Calculated properties

Task: estimate the DFT-r2SCAN result for tetragonal Hf2GaBi3 in P-4m2, No. 115.
Answer: nearest neighbours (Ga–Bi) 2.86 Å, nearest neighbours (Hf–Bi) 3.05 Å and nearest neighbours (Hf–Ga) 3.05 Å

Q: What does DFT-r2SCAN give for La2MnCuN in P4/mmm?
A: The nearest neighbours (Mn–N) is 1.89 Å, the nearest neighbours (La–N) is 2.62 Å and the nearest neighbours (La–Cu) is 3.23 Å.

Q: What does r²SCAN+rVV10 give for triclinic Cu2PtBr5 in P1, No. 1?
A: The nearest neighbours (Cu–Br) is 2.36 Å and the nearest neighbours (Pt–Br) is 2.47 Å.

Task: estimate the DFT-r2SCAN result for monoclinic KEr(NH2)4 in C2/c, No. 15.
Answer: nearest neighbours (N–H) 1.02 Å, nearest neighbours (Er–N) 2.32 Å and nearest neighbours (K–N) 2.87 Å